Formula  Symmetry  Case  Functional  Remark  Result
niobium manganese gallium carbide (NbMn3Ga2C2)  P3m1  FM  r2SCAN  -  average DOS within approximately ±0.4 eV of the Fermi level 0.429 states/eV per atom; spin polarisation in the vicinity of the Fermi level -20.05 %; largest local spin magnetic moment μ_spin 2.508 μ_B
Zr-Ti-Co compound ZrTiCo2  Fm-3m  -  OFR2  -  average DOS within approximately ±0.4 eV of the Fermi level 0.751 states/eV per atom; spin polarisation in the vicinity of the Fermi level 52.18 %; largest local spin magnetic moment μ_spin 1.190 μ_B
Ru5Co2  C2/m  spins parallel  HSE06  -  average DOS within approximately ±0.4 eV of the Fermi level 0.672 states/eV per atom; spin polarisation in the vicinity of the Fermi level -3.80 %; largest local spin magnetic moment μ_spin 2.117 μ_B
Ti6NbAl5  Cmmm  +0.8% biaxial strain in the (010) plane  r2SCAN+SOC  -  average DOS within approximately ±0.4 eV of the Fermi level 0.790 states/eV per atom
Mn-V-Co compound Mn14VCo  P4/mmm  -  r2SCAN  -  average DOS within approximately ±0.4 eV of the Fermi level 1.317 states/eV per atom
WSn2S4Se2  P1  P1-ordered  rVV10  -  average DOS within approximately ±0.4 eV of the Fermi level 0.250 states/eV per atom; relative energy vs. C2/m ordering -61.08 meV/atom
titanium rhenium telluride (TiReTe4)  Pmmn  -  rev-vdW-DF2  -  average DOS within approximately ±0.4 eV of the Fermi level 0.525 states/eV per atom
Fe2Pt5Zn  I4/mmm  no spin  LDA  -  average DOS within approximately ±0.4 eV of the Fermi level 1.422 states/eV per atom
Mn-Pd compound Mn7Pd9  I4/mmm  -  MS0  -  average DOS within approximately ±0.4 eV of the Fermi level 0.335 states/eV per atom; spin polarisation in the vicinity of the Fermi level 7.67 %; largest local spin magnetic moment μ_spin 4.194 μ_B
NbPt4Se8Te2  P3m1  (0001)-plane biaxial strain: +0.8%  r2SCAN+D3(BJ)  -  average DOS within approximately ±0.4 eV of the Fermi level 0.321 states/eV per atom; strain energy Es 1.362 meV/atom; ⟨σ∥⟩ (tension positive) 1.159 GPa
gadolinium cobalt lead silicide (GdCoPbSi2)  C2  -  r2SCAN  -  average DOS within approximately ±0.4 eV of the Fermi level 0.372 states/eV per atom; spin polarisation in the vicinity of the Fermi level -0.12 %; largest local spin magnetic moment μ_spin 6.791 μ_B
NbMo2Pt2Al6  Cm  -  optB88-vdW  -  average DOS within approximately ±0.4 eV of the Fermi level 0.658 states/eV per atom
AgCo5Al6  Cmmm  -  PBEsol+SOC  -  average DOS within approximately ±0.4 eV of the Fermi level 0.509 states/eV per atom; largest local spin magnetic moment μ_spin 0.470 μ_B; largest absolute orbital contribution to an atom's magnetic moment 0.022 μ_B
Co-Cu compound CoCu11  C2/m  (010)-plane biaxial strain: +3%  HSE06  -  average DOS within approximately ±0.4 eV of the Fermi level 0.238 states/eV per atom; spin polarisation in the vicinity of the Fermi level -4.72 %; largest local spin magnetic moment μ_spin 2.005 μ_B
TiWCo5IrAl4  Pmmm  -  optPBE-vdW  -  average DOS within approximately ±0.4 eV of the Fermi level 0.626 states/eV per atom; spin polarisation in the vicinity of the Fermi level 4.84 %; largest local spin magnetic moment μ_spin 0.801 μ_B
TaSn2  Fddd  -  vdW-DF-cx  -  average DOS within approximately ±0.4 eV of the Fermi level 0.504 states/eV per atom
Cu3Pb3Se5Te  P3m1  -  PBEsol  -  average DOS within approximately ±0.4 eV of the Fermi level 0.548 states/eV per atom
chromium niobium hafnium nitride (Cr3NbHf2N6)  P3m1  -  TASK  -  average DOS within approximately ±0.4 eV of the Fermi level 0.278 states/eV per atom; spin polarisation in the vicinity of the Fermi level 14.72 %; largest local spin magnetic moment μ_spin 3.056 μ_B
Fe-Pt-Al compound Fe3Pt12Al  P4/mmm  (001)-plane biaxial strain: +2.25%  r2SCAN  -  average DOS within approximately ±0.4 eV of the Fermi level 0.673 states/eV per atom; spin polarisation in the vicinity of the Fermi level -3.85 %; largest local spin magnetic moment μ_spin 3.566 μ_B
TaW2SiMo2  I4/mmm  -  r2SCAN  -  average DOS within approximately ±0.4 eV of the Fermi level 0.658 states/eV per atom
Li-Nb-Ir-Al compound LiNbIrAl  P-42m  -  LDA  -  average DOS within approximately ±0.4 eV of the Fermi level 0.262 states/eV per atom
Fe-Co-Al compound FeCoAl2  P4/mmm  67% unlike-species pairs, P4/mmm ordering  r2SCAN+rVV10  doubtful  average DOS within approximately ±0.4 eV of the Fermi level 0.496 states/eV per atom; spin polarisation in the vicinity of the Fermi level -50.59 %; largest local spin magnetic moment μ_spin 1.717 μ_B; orbital moment of the most magnetic element 0.041 μ_B; ΔE relative to the P4/mmm ordered structure (33% unlike pairs) -15.81 meV/atom
HfNb6C2N5  Imm2  under an applied pressure of 8 GPa  HSE06  -  average DOS within approximately ±0.4 eV of the Fermi level 0.332 states/eV per atom
mercury vanadium sulfide (HgVS2)  Pmc2_1  FM  optB86b-vdW  -  average DOS within approximately ±0.4 eV of the Fermi level 0.500 states/eV per atom; spin polarisation in the vicinity of the Fermi level -20.61 %; largest local spin magnetic moment μ_spin 0.517 μ_B